Calculated properties

Q: What does DFT-PBEsol give for Mg4O4SSr in C2/m (remark: doubtful: the cell and its end members may not have kept one structure)?
A: The energy of mixing from SrMg4S5 and SrMg4O5 in the C2/m structure is 91.19 meV/atom.